Simulation summary

a-In–Ga–Zn–O with cation ratio In:Ga:Zn = 1:3:6, O atom (bonded to 2 Ga and 1 Zn at 1.83 to 1.94 Å), quenched, defect-free, sample ID 3 / r2SCAN with semicore states (remark: such values missed their lab check; a learned potential made the glass) / oxygen-17 quadrupolar coupling C_Q: 5.62 MHz
InGaZnO4 quenched into the amorphous state at 270 K ps⁻¹, O atom (bonded to 1 In and 2 Ga at 1.86 to 2.12 Å), quenched, defect-free, sample ID 6 / LAK on r2SCAN geometries (remark: such values missed their lab check; a learned potential made the glass) / oxygen-17 quadrupolar coupling C_Q: 5.15 MHz
a-In–Ga–Zn–O with cation ratio In:Ga:Zn = 1:2:1, O atom (bonded to 1 In and 2 Ga; 3.52 Å from the defect) at an O vacancy holding one H (charge +1; as H on metal; the missing O was bonded to 1 In and 2 Ga; nearest metals Ga at 1.9 Å, In at 2.0 Å, Ga at 2.9 Å, In at 3.1 Å and Zn at 3.3 Å) / HSE06 on r2SCAN geometries (remark: such values missed their lab check; a learned potential made the glass; includes a lasting rearrangement of the glass) / oxygen-17 quadrupolar coupling C_Q: 3.60 MHz
indium zinc oxide (amorphous, 1 In per 1 Zn), O atom (bonded to 1 In and 3 Zn at 1.91 to 2.21 Å), quenched, defect-free, sample ID 4 / HSE06 on r2SCAN geometries (remark: such values missed their lab check; a learned potential made the glass) / oxygen-17 quadrupolar coupling C_Q: 2.35 MHz
a-In–Ga–Zn–O with cation ratio In:Ga:Zn = 4:1:1, O atom (bonded to 4 In; 3.13 Å from the defect) at interstitial H (charge -1; as a hydroxyl; nearest metals Zn at 2.3 Å, In at 2.5 Å, In at 2.6 Å, In at 2.6 Å and In at 2.8 Å) / HSE06 on r2SCAN geometries (remark: such values missed their lab check; a learned potential made the glass; it may ionize in a larger cell; metals trap two of the electrons, and in HSE06 such forms are almost never as stable as charge +1) / oxygen-17 quadrupolar coupling C_Q: -1.82 MHz
amorphous In-Ga-Zn oxide (In:Ga:Zn = 2:1:2), O atom (bonded to 1 In and 3 Zn at 2.00 to 2.09 Å), defect-free, quenched sample 3 / LAK on r2SCAN geometries (remark: such values missed their lab check; a learned potential made the glass) / oxygen-17 quadrupolar coupling C_Q: 1.41 MHz
amorphous In-Ga-Zn oxide (In:Ga:Zn = 3:1:1), O atom (bonded to 1 In and 2 Ga; 3.21 Å from the defect) at an O vacancy holding one H (charge +1; as H on metal; the missing O was bonded to 3 In and 1 Ga; nearest metals Ga at 1.7 Å, In at 2.3 Å, In at 2.6 Å, In at 2.7 Å and In at 3.3 Å) / LAK on r2SCAN geometries (remark: such values missed their lab check; a learned potential made the glass) / oxygen-17 quadrupolar coupling C_Q: 4.52 MHz
indium gallium oxide (amorphous, 2 In per 1 Ga), O atom (bonded to 2 In and 1 Ga; 3.22 Å from the defect) at interstitial H (charge -1; as H on metal; nearest metals In at 1.9 Å, In at 2.0 Å, In at 2.4 Å, Ga at 2.7 Å and Ga at 3.2 Å) / r2SCAN (remark: such values missed their lab check; a learned potential made the glass; usually not the lowest form at this charge) / oxygen-17 quadrupolar coupling C_Q: 3.36 MHz / η (EFG): 0.47
indium gallium oxide (amorphous, 1 In per 1 Ga), O atom (bonded to 1 In and 2 Ga; 3.52 Å from the defect) at interstitial H (charge +1; as a hydroxyl; nearest metals In at 2.6 Å, Ga at 2.8 Å, In at 2.8 Å, Ga at 3.0 Å and Ga at 3.0 Å) / LAK on r2SCAN geometries (remark: such values missed their lab check; a learned potential made the glass) / oxygen-17 quadrupolar coupling C_Q: 4.64 MHz
amorphous In-Ga-Zn oxide (In:Ga:Zn = 1:1:4), O atom (bonded to 2 In and 2 Zn; 3.17 Å from the defect) at an O vacancy holding one H (charge +1; as H on metal; the missing O was bonded to 1 In and 2 Zn; nearest metals Zn at 1.8 Å, In at 2.0 Å, Zn at 3.0 Å, Zn at 3.1 Å and Ga at 3.1 Å) / r2SCAN (remark: such values missed their lab check; a learned potential made the glass) / oxygen-17 quadrupolar coupling C_Q: 2.36 MHz / η (EFG): 0.64
a-In–Ga–Zn–O with cation ratio In:Ga:Zn = 3:1:2, O atom (bonded to 1 In, 1 Ga and 2 Zn at 1.86 to 2.21 Å), quenched, defect-free, sample ID 2 / HSE06 on r2SCAN geometries (remark: such values missed their lab check; a learned potential made the glass) / oxygen-17 quadrupolar coupling C_Q: -3.22 MHz
a-In–Ga–Zn–O with cation ratio In:Ga:Zn = 2:1:1, O atom (of a hydroxyl; neighbours Zn at 1.96 Å (which has 4 O), In at 2.22 Å (6 O); H at 0.968 Å; 0.97 Å from the defect) at interstitial H (charge -1; as a hydroxyl; nearest metals Zn at 2.4 Å, Ga at 2.9 Å, In at 2.9 Å, In at 2.9 Å and In at 3.0 Å) / HSE06 on r2SCAN geometries (remark: such values missed their lab check; a learned potential made the glass; it may ionize in a larger cell; metals trap two of the electrons, and in HSE06 such forms are almost never as stable as charge +1) / oxygen-17 quadrupolar coupling C_Q: -6.49 MHz / η (EFG): 0.40
indium zinc oxide (amorphous, 1 In per 5 Zn), O atom (neighbours Zn at 1.94 Å (which has 4 O), In at 2.10 Å (5 O), In at 2.16 Å (5 O), Zn at 2.21 Å (4 O); 2.56 Å from the defect) at interstitial H (charge -1; as H on metal; nearest metals Zn at 1.6 Å, In at 2.1 Å, Zn at 2.6 Å, Zn at 3.2 Å and Zn at 3.2 Å) / LAK on r2SCAN geometries (remark: such values missed their lab check; a learned potential made the glass; usually not the lowest form at this charge) / oxygen-17 quadrupolar coupling C_Q: 3.05 MHz / η (EFG): 0.86
indium gallium oxide (amorphous, 3 In per 1 Ga), O atom (bonded to 2 In and 1 Ga at 1.81 to 2.13 Å), quenched, defect-free, sample ID 1 / HSE06 on r2SCAN geometries (remark: such values missed their lab check; a learned potential made the glass) / oxygen-17 quadrupolar coupling C_Q: 5.31 MHz
gallium zinc oxide (amorphous, 1 Ga per 5 Zn), O atom (bonded to 3 Zn at 1.85 to 1.95 Å), quenched, defect-free, sample ID 1 / r2SCAN with semicore states (remark: such values missed their lab check; a learned potential made the glass) / oxygen-17 quadrupolar coupling C_Q: 4.69 MHz
a-In–Ga–Zn–O with cation ratio In:Ga:Zn = 2:1:3, O atom (bonded to 1 In and 3 Zn at 1.90 to 2.20 Å), quenched, defect-free, sample ID 2 / LAK on r2SCAN geometries (remark: such values missed their lab check; a learned potential made the glass) / oxygen-17 quadrupolar coupling C_Q: -2.56 MHz